SrCoCu₂O₄ (P4/mmm) by PBEsol => E_form -1.2 eV atom⁻¹
MoAlC (P4/nmm) by AM05 (remark: doubtful: it includes the strain energy of another functional's geometry) => E_form 0.1 eV atom⁻¹
HfZrSi (P4/nmm) by LDA => E_form -0.7 eV atom⁻¹
Li₄CuSi (P4/mmm) by PBEsol => E_form 0.2 eV atom⁻¹
Ba2CuZn (R3m) by rVV10 => E_form -0.2 eV atom⁻¹
HfZr₂ (I4/mmm) by LDA (remark: doubtful: it includes the strain energy of another functional's geometry) => E_form 0.1 eV atom⁻¹
CuSc2ZrO (P4/mmm) by HSE06 => E_form -1.2 eV atom⁻¹
Ag₂ZnGeS₃Te (Cm) by PBEsol => E_form -0.3 eV atom⁻¹
LuZr₃In₂ (P3̄m1) by r2SCAN-L => E_form -0.3 eV atom⁻¹
Ba₂Cu₂In (Immm) by r2SCAN => E_form -0.2 eV atom⁻¹
CsNO3 (R3m) by rMS-RPBEl => E_form -0.9 eV atom⁻¹; vs measured: CsNO3 (P31): formation enthalpy = -121.14 kcal/mol (298 K)
Sr₃CaO₄ (Cmmm) by r2SCAN+D3(BJ)-ATM => E_form -3.1 eV atom⁻¹
Mo₂SSe₃ (C2/m) by r2SCAN+D3(BJ) => E_form -0.8 eV atom⁻¹
Sn₂S₃Te (C2/m) by rVV10 => E_form -0.3 eV atom⁻¹
Ta₃MoV₂C₆ (P4mm) by r2SCAN => E_form -0.5 eV atom⁻¹
FrPdS₂ (Cmcm) by r2SCAN (remark: doubtful: two programs disagree under PBEsol) => E_form -0.7 eV atom⁻¹